| formula | space group | method | remark | E$_{f}$ [eV atom⁻¹] | experimental value |
|---|---|---|---|---|---|
| SrZn$_{3}$Ga | No. 107 | HSE06 hybrid DFT | - | -0.28 | - |
| Cd$_{2}$HgMgSe$_{4}$ | No. 25 | r²SCAN+D3(BJ)+SOC | - | -0.79 | - |
| MgYPdAg | No. 216 | DFT (PBEsol) | - | -0.53 | - |
| WTiZrSnS$_{8}$ | No. 2 | SG4 | - | -0.89 | - |
| CdCuTeF | No. 129 | DFT-LDA | - | -0.89 | - |
| Pd$_{3}$Bi | No. 59 | r2SCAN meta-GGA | - | -0.24 | - |
| MgBeZn$_{2}$S$_{4}$ | No. 160 | PET-OMat-S (machine-learned potential) | - | -0.97 | - |
| ZnYAl4 | P-3m1 | r2SCAN meta-GGA | - | -0.17 | - |
| Sc$_{2}$In$_{2}$N | No. 166 | r2SCAN meta-GGA | - | -1.06 | - |
| ZrTiAg$_{2}$Cu$_{2}$In$_{2}$ | No. 115 | HSE06 hybrid DFT | - | -0.11 | - |
| Ru$_{2}$Co | No. 189 | r2SCAN meta-GGA | - | 0.20 | - |
| Cs2MgSiTe4 | I-42m, No. 121 | rMS-RPBEl | - | -0.76 | - |
| Sn2GePb9 | P3m1 | r2SCAN meta-GGA | - | 0.21 | - |
| Ti$_{4}$Pt$_{4}$In$_{2}$BiSb | No. 82 | PET-MAD-S 1.6+D3(BJ) (machine-learned potential) | - | -0.77 | - |
| Ta$_{2}$W$_{3}$Ti$_{4}$ | No. 164 | BEEF-vdW | - | 0.07 | - |
| Ru$_{5}$Al$_{2}$ | No. 166 | HSE06 hybrid DFT | doubtful | -0.18 | - |
| Mn$_{5}$Al$_{3}$ | No. 229 | r²SCAN+rVV10 | - | -0.21 | - |
| TiMoCN | No. 174 | DFT (PBEsol) | - | -0.58 | - |
| WO$_{3}$ (tungsten(VI) oxide) | No. 57 | HSE06 hybrid DFT | - | -2.12 | WO3 (monoclinic, P21/c): formation enthalpy -842.7 kJ/mol (298 K) |
| ordered Ta$_{0.5}$Nb$_{0.5}$Ru | No. 74 | TM | - | -0.27 | - |
| LiYAl$_{4}$ | No. 164 | vdW-DF3-opt2 | doubtful: it includes the strain energy of another functional's geometry | -0.31 | - |
| HfLuB$_{4}$ | No. 47 | PET-OMAD-S (machine-learned potential) | - | -0.84 | - |
| Cs2Pb2BrCl5 | Cm | HSE06 hybrid DFT | - | -1.59 | - |
| In4SeS5 | Cm | HSE06+D3(BJ) | - | -0.76 | - |